{"compound": "one Ta adatom on strained Au(111) (εxx = εyy = +1.5%)", "method": "RPBE", "remark": "the same calculation in r2SCAN+rVV10 missed its lab check on metal adatoms; the adatom is metastable, as it's lower once it enters or rearranges the surface", "adsorption energy from the free atom (negative if bound) [eV]": -4.029}
{"compound": "amorphous Ga-Zn oxide (Ga:Zn = 1:2)", "system": "O atom (neighbours Ga at 1.82 Å (which has 4 O), Ga at 1.84 Å (4 O), Zn at 1.96 Å (3 O); 2.49 Å from the defect) at an O vacancy with one H 2.9 Å away (charge 0; as H on metal; the missing O was bonded to 1 Ga and 3 Zn; the metals nearest to the vacant site are Zn at 1.7 Å, Zn at 1.9 Å, Ga at 3.4 Å, Zn at 3.4 Å and Ga at 3.6 Å)", "method": "HSE06 on r²SCAN geometries", "remark": "not checked against measurements; a learned potential made the glass; this form is never the stable one in HSE06", "isotropic ¹⁷O hyperfine coupling [MHz]": -49.2, "principal ¹⁷O hyperfine value (smallest in size) [MHz]": -44.3, "principal ¹⁷O hyperfine value (middle in size) [MHz]": -44.5, "principal ¹⁷O hyperfine value (largest in size) [MHz]": -59.0}
{"compound": "bare monoclinic HfO2(-111)", "system": "etch step *HfF + HF(g) → *HfF-F + H (on 1 O), where F is shared with Hf (HF splitting its H-F bond; once the site has reacted with 1 HF), 1.31 nm² cell", "method": "r²SCAN+rVV10", "length of the new Hf-F bond in the product [Å]": 2.26}
{"compound": "interstitial N near the interface of SiO2 on Si3N4", "system": "1.7 Å into the amorphous SiO2 from interface 1, bonded to 3 Si at charge +1, bonded to 2 Si at charge -3", "method": "hybrid DFT (HSE06)", "remark": "one site in one model; includes a wider rearrangement of the stack; the defect moves or rebonds away from this site; not converged with the cell's size; its depth differs with its charge; this method missed its lab check; includes rebonding", "mass-weighted displacement ΔQ between the charge states (-1/-3) [amu^½ Å]": 12.9}
{"compound": "AlN", "system": "lithium–zinc complex (Li_Al–Zn_Al), charge -1, spin 1, about Cs symmetry", "method": "hybrid DFT (HSE06)", "net spin on all the Al atoms [electrons]": 0.00, "net spin on all the Li atoms [electrons]": 0.07, "net spin on all the N atoms [electrons]": 1.91, "net spin on all the Zn atoms [electrons]": 0.02}
{"compound": "bare Ru(0001)", "system": "band of the antisymmetric deformation of CH3 bonded to C (the lower in wavenumber of 2 such; one mode per cell) at the reacting site after the step AlMe2(OiPr) → AlMe(OiPr)* + Me*, 1.0 nm² cell", "method": "r²SCAN+rVV10", "remark": "not checked against measurements; the product may have lower forms", "infrared intensity (per cell, field normal to the surface) [km/mol]": 0.4}
{"compound": "the gas-phase abstraction IrH(PF3)4 + H → Ir(PF3)4 + H2", "method": "r²SCAN-D4//ωB97X-D3(BJ)", "remark": "the same calculation in ωB97M-V missed its lab check on transition metals' reaction enthalpies; strong spin-orbit coupling is left out", "reaction enthalpy at 298 K [kJ/mol]": -94.9}
{"compound": "diffusion of the interstitial Cu along the Σ5 (210)[001] symmetric tilt grain boundary in rock-salt TiN", "method": "RPBE", "remark": "not checked against measurements", "migration barrier (along [001]) [eV]": 0.68, "migration barrier (along [1-20]) [eV]": 4.22, "migration barrier in the easiest direction minus the bulk's [eV]": -0.40, "migration barrier in the easiest direction minus the bulk's, plus the segregation energy [eV]": -6.83}